Simulation summary

titanium nickel gallium antimonide Ti2Ni2GaSb (space group I-42d), self-trapped hole (STH)
functional: r²SCAN
remark: no self-trapped carrier was found
E_trap: 0.00 eV

C8H8Cu2N8 (space group P21/c), V_C center, on the 4e position, fractional coordinates 0.44, 0.56, 0.8
functional: r2SCAN+rVV10 with HSE06 band edges
ZPL energy for hole capture by the -1 charge state: 2.13 eV
lattice relaxation energy for hole capture by the -1 charge state: 0.38 eV
average phonon energy ⟨ħω⟩ for hole trapping at a defect of charge -1: 120 meV
crossing-point barrier for nonradiative multiphonon hole capture by the center in charge state -1: 2.04 eV
PL peak position for radiative hole capture by the -1 charge state: 1.75 eV
emission FWHM at 300 K for hole capture in charge state -1: 0.50 eV

2H-CuScO2 (space group P63/mmc), O_i center, Δμ at the growth limit of lowest defect ΔH_f
functional: r2SCAN with HSE06 band edges
formation energy in the +1 charge state with the Fermi level at the valence band maximum: 0.37 eV
formation energy in the 0 charge state with the Fermi level at the valence band maximum: 1.01 eV
formation energy in the -1 charge state with the Fermi level at the valence band maximum: 2.65 eV
formation energy in the -2 charge state with the Fermi level at the valence band maximum: 4.93 eV

CaAlTaO5 (space group C2/c), Ta vacancy
functional: r2SCAN with HSE06 band edges
zero-phonon transition energy for electron capture by the q = -4 defect: 2.40 eV
structural relaxation energy after a defect of charge -4 captures an electron: 1.16 eV
average phonon energy for electron capture in charge state -4: 58 meV
Huang–Rhys factor S (lower bound, electron capture, q = -4): 20.1
classical barrier height E_b for radiationless electron capture at defect charge -4: 0.33 eV
emission peak energy for radiative electron capture in charge state -4: 1.23 eV